Simulation summary

ZrCrCN(112̄0) slab (space group P3m1, trigonal), 9.1 Å film
functional: GGA-PBEsol
mean distance to the nearest neighbour: 1.939 Å
distance between the film's outermost nuclei: 7.799 Å
shortest distance between two atoms: 1.816 Å

calcium subnitride (space group R3̄m, rhombohedral)
functional: GGA-PBEsol
formation energy: -0.86 eV/atom

IrNiGe₂ (space group P2₁/m, monoclinic)
functional: PW91
formation energy: -0.26 eV/atom

NaLiAg₂Cl₄ (space group Pmm2, orthorhombic), Pb substitutional on Li, 1 in 4
functional: GGA-PBEsol
substitution energy: 3.02 eV

WReO₆ (space group P4/mmm, tetragonal), neutral O vacancy (next to 1 Re and 1 W), 32-atom cell
functional: GGA-PBE
mean outward shift of the defect site's first shell of neighbours: 0.174 Å
largest shift of a host atom: 0.197 Å

BP (space group P63/mmc), sheet, 1 layer
functional: LDA
formation energy: 0.07 eV/atom

Ga3NPAs (space group P3m1), S substituting for As, 1 in 4
functional: GGA-PBEsol
lattice constant a: 3.692 Å
lattice constant c: 9.085 Å
mean distance from the doped site to its 4 nearest neighbours: 2.394 Å
change in volume per atom: -0.170 %

InAlS₃ (space group R3c, rhombohedral), neutral interstitial Al, 30-atom cell, from the pure elements
functional: rSCAN
remark: doubtful: it includes the strain energy of another functional's geometry
formation energy: 1.84 eV

VCoSi (space group F4̄3m, cubic)
functional: GGA-PBEsol
calculated smallest direct gap: 0.999 eV

SnSb₂Se₂Te₂ (space group R3m, rhombohedral), Bi substitutional on Te (site 2 of 2), 1 in 8
functional: rev-vdW-DF2
calculated widest gap near the Fermi level: 0.241 eV
calculated gap between filled and empty levels: 0.000 eV

K₅CuSb₂ (space group R3̄m, rhombohedral), under +1.2% of biaxial strain in the (0001) plane (on the ordered crystal's own axes)
functional: GGA-PBEsol
calculated widest gap near the Fermi level: 0.775 eV
calculated gap between filled and empty levels: 0.775 eV

HfSnS₄ (space group Imma, orthorhombic)
functional: PET-OMAD-S (machine-learned potential)
bulk modulus: 43 GPa

Ga₂TeSe (space group R3m, rhombohedral), nanosheet, 3 layers
functional: PET-OMAD-S+D3(BJ) (machine-learned potential)
cleavage energy: 0.53 J/m2

GaSiGe₂ (space group P1, triclinic)
functional: LDA
density of states within about 0.4 eV of the Fermi level: 0.373 states/eV per atom

tetragonal tungsten silicide(001) slab (space group I4/mmm, tetragonal), 7.8 Å film
functional: LDA
surface energy: 2.78 J/m2

tripotassium phosphide (space group P6₃/mmc, hexagonal)
functional: GGA-PBE
lattice constant a: 5.738 Å
lattice constant c: 10.14 Å
density: 1.702 g/cm³
mean distance to the nearest neighbour: 3.322 Å
shortest distance between two atoms: 3.313 Å
experiment: a = 5.69 Å (hexagonal)